Simulation summary

Within RPBE, rhenium impurity at the (10-11)[1-210] symmetric tilt boundary in hexagonal close-packed ruthenium (one impurity atom per 0.66 nm²) (remark: the same calculation in r2SCAN missed its lab check) is found to have a segregation energy from a substitutional site in bulk Ru (negative if bound) (most stable site) of -0.06 eV.